Simulation summary

Task: estimate the r2SCAN result for an In atom (bonded to 5 O and 1 H; to 6 O without the defect; 2.08 Å from the defect) at an O vacancy holding two H (charge 0; as two H on metals; the missing O was bonded to 2 In and 2 Zn; nearest metals Zn at 2.0 Å, In at 2.1 Å, Zn at 2.5 Å, In at 2.7 Å and In at 3.4 Å) in a-In-Zn-O (cation ratio In:Zn = 1:1) (remark: not checked against measurements; a learned potential made the glass; the structure isn't a minimum in HSE06; with the core hole its sign may differ).
Answer: initial-state In 1s binding-energy shift (relative to its element's mean in the defect-free film) 0.29 eV and initial-state In 1s binding-energy shift (relative to the same atom without the defect) 0.36 eV

Q: What does PBEsol give for perovskite-type BaTiO$_{3}$ in which calcium replaces 1 of the barium atoms and hafnium replaces 1 of the titanium atoms in 8 formula units (single quasirandom supercell, lattice fixed at its zero-stress parameters, R3m phase, a ≤ b ≤ c in pseudocubic notation, single-domain state at 0 K) (remark: the same calculation in r2SCAN+rVV10 missed its lab check; the cell is polar, so this may be a frozen ferroelectric's response)?
A: The permittivity between fields of ±1 MV/cm (along c) is 62.1, the polarization induced by 1 MV/cm (along c, in the stiffer sense) is 4.60 μC/cm², the energy density stored at 1 MV/cm (along c, in the stiffer sense) is 2.21 J/cm³, the polarization induced by 1 MV/cm (along c, in the softer sense) is 6.23 μC/cm² and the energy density stored at 1 MV/cm (along c, in the softer sense) is 3.39 J/cm³.